Calculated properties

r²SCAN run on Be2 Np1 Si2 (#129) finished: E above hull = 16 meV atom⁻¹
r2SCAN+rVV10 run on Br3 K6 O1 (#167) finished: E above hull = 18 meV atom⁻¹, atomisation energy per atom = 2.82 eV atom⁻¹, D_calc = 2.41 g/cc
r²SCAN run on BiP4O12 (C2/c) finished: E above hull = 58 meV atom⁻¹, atomisation energy per atom = 4.98 eV atom⁻¹, formation enthalpy with spin-orbit coupling = -2.010 eV atom⁻¹
r²SCAN run on Mn6 Nb1 Ti5 (#71) finished: E above hull = 17 meV atom⁻¹
r²SCAN run on In8 Y1 (#139) finished: E above hull = 92 meV atom⁻¹
r²SCAN run on In12 Sb1 Sn3 (#123) finished: E above hull = 101 meV atom⁻¹
r²SCAN run on Mg3ZnIn12 (P4/mmm) finished: E above hull = 48 meV atom⁻¹
r²SCAN run on URuSi (Pnma) finished: E above hull = 20 meV atom⁻¹, atomisation energy per atom = 6.15 eV atom⁻¹, electronic DOS g(E_F) = 0.78 per eV per atom, γ_bare = 5.49 mJ/(mol K²), D_calc = 11.5 g/cc, formation enthalpy with spin-orbit coupling = -0.690 eV atom⁻¹
r²SCAN run on Cr4 Pt1 Rh3 (#51) finished: E above hull = 28 meV atom⁻¹
r2SCAN+U run on O3 Ti2 (#15) finished: E above hull = 0.0 meV atom⁻¹, D_calc = 4.39 g/cc; vs experiment: O3 Ti2 (R-3c): density 4.486 g/cm³ (298 K)
r²SCAN run on Pd1 Pt1 Zr2 (#31) finished: E above hull = 8 meV atom⁻¹
r2SCAN+rVV10 run on Y6OsCl10 (P-1) finished: E above hull = 34 meV atom⁻¹, atomisation energy per atom = 5.00 eV atom⁻¹, D_calc = 3.86 g/cc, formation enthalpy with spin-orbit coupling = -2.189 eV atom⁻¹
r²SCAN run on Ca3 N1 S1 (#15) finished: E above hull = 79 meV atom⁻¹, atomisation energy per atom = 4.24 eV atom⁻¹, D_calc = 2.37 g/cc
r2SCAN+rVV10 run on Bi5 La3 Mn1 (#193) finished: E above hull = 39 meV atom⁻¹
r2SCAN+U+rVV10 run on I4 Ni1 Pd1 (#12) finished: E above hull = 67 meV atom⁻¹, D_calc = 5.89 g/cc, formation enthalpy with spin-orbit coupling = -0.197 eV atom⁻¹
r²SCAN run on In1 Ni2 Sm2 (#65) finished: E above hull = 0.0 meV atom⁻¹
r2SCAN+rVV10 run on Ge1 La4 P2 (#63) finished: E above hull = 36 meV atom⁻¹, electronic DOS g(E_F) = 0.54 per eV per atom, γ_bare = 8.89 mJ/(mol K²)
r²SCAN run on Bi1 Ga1 In5 (#123) finished: E above hull = 100 meV atom⁻¹
r²SCAN run on Fe1 In2 Ni1 Rh4 (#123) finished: E above hull = 27 meV atom⁻¹, electronic DOS g(E_F) = 0.25 per eV per atom, γ_bare = 4.64 mJ/(mol K²)
r2SCAN+rVV10 run on Ge2 Na3 Se6 U1 (#12) finished: E above hull = 40 meV atom⁻¹
r2SCAN+rVV10 run on Au1 Ba2 Mg1 (#160) finished: E above hull = 47 meV atom⁻¹, atomisation energy per atom = 2.91 eV atom⁻¹, electronic DOS g(E_F) = 0.84 per eV per atom, γ_bare = 7.88 mJ/(mol K²), D_calc = 4.98 g/cc, formation enthalpy with spin-orbit coupling = -0.395 eV atom⁻¹
r²SCAN run on La4 Sb1 Sn1 (#15) finished: E above hull = 108 meV atom⁻¹, atomisation energy per atom = 4.39 eV atom⁻¹, electronic DOS g(E_F) = 0.64 per eV per atom, γ_bare = 9.00 mJ/(mol K²), D_calc = 6.58 g/cc
r²SCAN run on In4Sn3 (P21/m) finished: E above hull = 68 meV atom⁻¹
r²SCAN run on Ca6 F3 N2 O1 (#12) finished: E above hull = 77 meV atom⁻¹, atomisation energy per atom = 4.80 eV atom⁻¹
r2SCAN+rVV10 run on C12H6KN4O2S (#11) finished: E above hull = 251 meV atom⁻¹, atomisation energy per atom = 5.37 eV atom⁻¹
r2SCAN+rVV10 run on Br5 C2 Ce2 La2 (#12) finished: E above hull = 2 meV atom⁻¹
r²SCAN run on Mg2In3Sn (Fmmm) finished: E above hull = 54 meV atom⁻¹
r2SCAN+rVV10 run on Ba4 Br1 Cl1 N2 (#166) finished: E above hull = 4 meV atom⁻¹
r2SCAN+U run on Cu1 F6 K2 Zn1 (#127) finished: E above hull = 1 meV atom⁻¹, D_calc = 4.02 g/cc
r2SCAN+rVV10 run on Cl18 Cs2 Ta6 Tl1 (#148) finished: E above hull = 0.0 meV atom⁻¹, atomisation energy per atom = 4.58 eV atom⁻¹, D_calc = 5.21 g/cc, formation enthalpy with spin-orbit coupling = -1.695 eV atom⁻¹
r²SCAN run on Mn7 Ti5 (#164) finished: E above hull = 33 meV atom⁻¹
r²SCAN run on SnP2 (Pa-3) finished: E above hull = 4 meV atom⁻¹